bare tetragonal SrTiO3(001), TiO2-ended, ordered monolayer of the sulfonic acid C6H6O3S (R-SO3H → RSO3* + H*, R = phenyl, H* on a surface anion), packing density 4.95 molecules/nm², 3 per supercell by rev-vdW-DF2 (remark: this kind of calculation missed its lab check) → monolayer thickness (from the uncoated surface's top atom to the molecules', not counting H) 7.1 Å
thermal ALD of Ir on Ir(100) using Ir(acac)(CO)2 and H2O, doses: 10 Pa for 2 s then 100 Pa for 10 s, with 5 s purges, acac: acetylacetonate by a mean-field microkinetic model on optB88-vdW//rev-vdW-DF2 (worse than guessing on published processes) (remark: this model missed its lab check; the model has no sink for the precursor's carbon, so any that stays limits growth; no growth of Ir, with solid C favoured; that may be false, as this functional puts deposition too far uphill) → net Ir growth per cycle (100 °C) 0.00 atoms/nm²
clean α-Al2O3(0001) slab, F atom (bonded to Al of the surface) of intact adsorbed SF4, adsorbed at an areal density of 0.73/nm² by r2SCAN on r2SCAN+rVV10 geometries (remark: partly dissociated, with a bond stretched by over 18%; at best metastable, as a reacted form is lower; less sure, as electrons probably drifted into a level that the hole pulls down) → Bader charge of F (with the core hole, counting its charge) -0.02 e, adsorbate's gain of Bader electrons with the core hole (which overstates the charge transfer) 0.28
amorphous indium zinc oxide with an atomic In:Zn ratio of 1:2, Zn atom (bonded to 4 O; 2.24 Å from the defect) at interstitial H (charge -1; as a hydroxyl; nearest metals Zn at 2.2 Å, Zn at 2.2 Å, Zn at 2.6 Å, In at 2.7 Å and In at 2.9 Å) by DFT-r2SCAN (remark: not checked against measurements; a learned potential made the glass; it may ionize in a larger cell; metals trap two of the electrons, and in HSE06 such forms are almost never as stable as charge +1; without the cell's charged background, about 0.2 eV higher per unit of positive charge; with the core hole its sign may differ) → initial-state Zn 1s binding-energy shift (relative to its element's mean in the defect-free film) 0.36 eV, initial-state Zn 1s binding-energy shift (relative to the same atom without the defect) 0.35 eV
iPrOH adsorbed on bare β-Si3N4(0001), coverage 0.67 per nm², reacted: split into C3H7O (on Si) and H (on N), 1 O-H bond opened by r2SCAN+rVV10 (remark: not checked against measurements; the surface is metastable, as it has a lower form; other products may be lower) → reactive adsorption energy from the gas (negative if exothermic) -4.01 eV
amorphous indium zinc oxide with an atomic In:Zn ratio of 2:1, In atom (bonded to 5 O; 2.57 Å from the defect) at an O vacancy holding one H (charge +1; as H on metal; the missing O was bonded to 2 In and 1 Zn; nearest metals Zn at 1.8 Å, In at 2.1 Å, In at 2.6 Å, In at 3.7 Å and Zn at 3.8 Å) by DFT-r2SCAN (remark: such values missed their lab check, which had only other elements; a learned potential made the glass; includes a lasting rearrangement of the glass) → quadrupole coupling C_Q of ¹¹⁵In 280 MHz, field-gradient asymmetry η 0.72
AlN(0001) with 3/4 ML of F (1 ML = one per top-layer Al atom), surface Al atom (bonded to F and 3 N; 1.7 Å below the adsorbate-free surface's top heavy atom; one of 3 alike) beside intact adsorbed pyridine, adsorbed at an areal density of 1.00/nm² by PBEsol ΔSCF on r2SCAN+rVV10 geometries (remark: its lab check passed, but had no case like this; the slab has an unscreened polarization field; the slab's own field lowers the top's lines by roughly 0.55 eV against the substrate's; its calibration, in a metal, may not carry over; a bond of the surface opens) → core-level Al 2p3/2 binding energy (from the vacuum level of the adsorbate-free surface, calibrated to one measured line) 79.58 eV
rupture of the Si–N linkage upon H2PO4⁻ attack on Si(NHSiH3)2(NH2)–NH2 (a molecular model of silicon nitride) in aqueous media, 3 extra explicit H2O, [etchant] = 1 M, associative pathway by LC-ωPBE-D3(BJ)/SMD//B3LYP-D4 (remark: this method missed its lab check; the change with temperature is unreliable; ωB97M-V's Si-N barriers are far below those from measured etch rates) → log10 of the Eyring rate per bond in s⁻¹ (80 °C, 1 mol/L of etchant) 7.5, log10 of the Eyring rate per bond in s⁻¹ (160 °C, 1 mol/L of etchant) 6.7
O interstitial near the interfaces of HfO2 on SiO2 on Si(110), in amorphous SiO2, 1.1 Å from interface 1 (SiO2 on the top Si(110) surface), bonded to 2 Si for q = 0 and 2 Si for q = -2 by DFT-r2SCAN (remark: one site in one model; shallow levels aren't counted; the defect moves or rebonds away from this site) → stable charge across the gap of Si 0.00 e
amorphous indium gallium oxide with an atomic In:Ga ratio of 1:1, In atom (bonded to 5 O; 3.81 Å from the defect) at an O vacancy (charge 0; the missing O was bonded to 1 In and 2 Ga; nearest metals Ga at 1.4 Å, In at 1.9 Å, Ga at 2.2 Å, In at 3.6 Å and Ga at 3.7 Å) by DFT-r2SCAN (remark: such values missed their lab check, which had only other elements; a learned potential made the glass) → quadrupole coupling C_Q of ¹¹⁵In 209 MHz, field-gradient asymmetry η 0.22
clean InN(0001)-(2×2) surface with In adatoms, reaction B(C2H5)3(g) → B(C2H5)2* + C2H5* (dissociative adsorption; B(C2H5)2 goes to the In adatom and C2H5 to the In rest atom) at an adatom and the nearest rest atom (bare In and bare In), A = 1.30 nm² per surface cell by rev-vdW-DF2//r2SCAN+rVV10 (remark: r2SCAN+rVV10 missed its lab check on barriers; the path was followed in a higher electronic state) → reverse barrier 0.29 eV
inward diffusion of O at the Ni-terminated δ-Ni2Si(100) surface, axes b < a < c, 1.9 O atoms/nm², from its most stable site on the surface to that up to 2.15 Å deep by r2SCAN+rVV10 + harmonic transition-state theory on rescaled rev-vdW-DF2 geometries and vibrations (remark: not checked against measurements) → log10 of the rate constant in s⁻¹ (200 °C) -16.0, log10 of the rate constant in s⁻¹ (300 °C) -10.9, log10 of the rate constant in s⁻¹ (400 °C) -7.4